First-principles data

WC run on TiCrN (P3m1), on the lattice of TiWN (remark: doubtful) finished: mean density of states in a window of roughly ±0.2 eV centred on E_F = 0.508 states/eV per atom, average Fermi velocity = 3.090 10⁵ m/s
DFT (PBEsol) run on tetragonal indium (In) (#139) finished: mean density of states in a window of roughly ±0.2 eV centred on E_F = 0.436 states/eV per atom, average Fermi velocity = 15.22 10⁵ m/s
DFT (PBE) run on Pb4C3Ge (Amm2) finished: mean density of states in a window of roughly ±0.2 eV centred on E_F = 0.219 states/eV per atom
SCAN run on Pb3SiC2 (P3m1), at 0.5 GPa finished: mean density of states in a window of roughly ±0.2 eV centred on E_F = 0.266 states/eV per atom
r2SCAN meta-GGA run on tetragonal Co3 Mn2 Ni3 (#115) finished: mean density of states in a window of roughly ±0.2 eV centred on E_F = 0.752 states/eV per atom, spin polarisation in the vicinity of the Fermi level = -42.66 %, maximum local spin moment = 3.468 Bohr magnetons
AM05 run on rock-salt yttrium antimonide finished: mean density of states in a window of roughly ±0.2 eV centred on E_F = 0.150 states/eV per atom
DFT-LDA run on tetragonal Si1 Ti1 (#119) finished: mean density of states in a window of roughly ±0.2 eV centred on E_F = 0.379 states/eV per atom, average Fermi velocity = 4.288 10⁵ m/s
PBE+D3(BJ) run on ZnSiN2 (P-6m2) finished: mean density of states in a window of roughly ±0.2 eV centred on E_F = 0.273 states/eV per atom, average Fermi velocity = 5.127 10⁵ m/s
revTPSS run on BiFeO3 (R3m) finished: mean density of states in a window of roughly ±0.2 eV centred on E_F = 0.512 states/eV per atom, spin polarisation in the vicinity of the Fermi level = -57.87 %, maximum local spin moment = 2.997 Bohr magnetons [measured: BiFeO3 (R3c): ordered moment 3.75 μB (for Fe)]
r2SCAN meta-GGA run on tetragonal Ir1 Ru1 (#123), biaxially strained by +2.25% in the (001) plane finished: mean density of states in a window of roughly ±0.2 eV centred on E_F = 0.941 states/eV per atom, average Fermi velocity = 6.832 10⁵ m/s, energy difference ΔE with respect to the unstrained lattice = 25.10 meV per atom, average in-plane stress (tensile positive) = 13.04 GPa
r2SCAN meta-GGA run on orthorhombic O5 Ru1 W1 (#38) finished: mean density of states in a window of roughly ±0.2 eV centred on E_F = 0.233 states/eV per atom
DFT (PBE) run on rhombohedral C3 Hf3 N1 Ti1 (#160) finished: mean density of states in a window of roughly ±0.2 eV centred on E_F = 0.144 states/eV per atom
DFT (PBE) run on trigonal Cr1 Mo1 N2 (#164), biaxially strained by -0.75% in the (112̄0) plane (remark: doubtful) finished: mean density of states in a window of roughly ±0.2 eV centred on E_F = 0.673 states/eV per atom, average Fermi velocity = 4.389 10⁵ m/s, energy difference ΔE with respect to the unstrained lattice = 2.518 meV per atom, average in-plane stress (tensile positive) = -5.824 GPa
revPBE run on hexagonal I1 Mg2 Mo1 N2 (#187) finished: mean density of states in a window of roughly ±0.2 eV centred on E_F = 0.469 states/eV per atom
r2SCAN meta-GGA run on B2 PtAl (Pm-3m) finished: mean density of states in a window of roughly ±0.2 eV centred on E_F = 0.314 states/eV per atom, average Fermi velocity = 9.945 10⁵ m/s
DFT (PBE) run on rhombohedral Au3 Ga1 In3 Sb1 (#160) finished: mean density of states in a window of roughly ±0.2 eV centred on E_F = 0.425 states/eV per atom